First-principles data

A-type lanthana, defect pair of Al on the La site and interstitial H (Al_{La}–H_{i}), charge +1
functional: r²SCAN
remark: such values missed their lab check, which had only other elements
initial-state EB(defective) − EB(pristine) for La 3d, averaged over 2 atoms 3.2 Å from the defect center: 0.29 eV
initial-state EB(defective) − EB(pristine) for La 3d, averaged over 2 atoms 3.6 Å from the defect center: 0.12 eV
initial-state EB(defective) − EB(pristine) for La 3d, averaged over 2 atoms 3.8 Å from the defect center: 0.15 eV
La 3d initial-state CLS (binding-energy scale, perfect-crystal reference) of one atom at a distance of 3.9 Å from the defect centre: 0.26 eV
La 3d initial-state CLS (binding-energy scale, perfect-crystal reference) of one atom at a distance of 4.5 Å from the defect centre: 0.13 eV
initial-state EB(defective) − EB(pristine) for La 3d, averaged over 2 atoms 4.6 Å from the defect center: 0.26 eV